First-principles data

AuInTe$_{2}$ [No. 160], antimony dopant on a tellurium site (next to 3 Au and 1 In), 1 in 14
functional: r²SCAN
substitution energy: 0.18 eV

In$_{5}$AlP$_{6}$ [No. 6], arsenic dopant on a phosphorus site (site 3 of 6), 1 in 12
functional: GGA-PBE
substitution energy: 0.08 eV

Fe [No. 139], copper substitutional, 1 in 32
functional: GGA-PBE
substitution energy: 0.71 eV

WMoSe$_{4}$ [No. 187], antimony dopant on a tungsten site, 1 in 4
functional: PET-OMat-S+D3(BJ) (machine-learned potential)
substitution energy: 4.20 eV

HfTa2C3 [P-3m1], B substituting for C (next to 3 Hf and 3 Ta), 1 in 12
functional: GGA-PBEsol
substitution energy: 0.50 eV

Mg3S2Se [P-3m1], As substituting for Se, 1 in 4
functional: LDA
substitution energy: 2.35 eV

BiSbSe2Te [Cm], Cl substituting for Se (site 1 of 4), 1 in 12
functional: rev-vdW-DF2
substitution energy: -0.30 eV

β-MoGe2 [I4/mmm], Ti substituting for Mo, 1 in 9
functional: GGA-PBE
substitution energy: -0.50 eV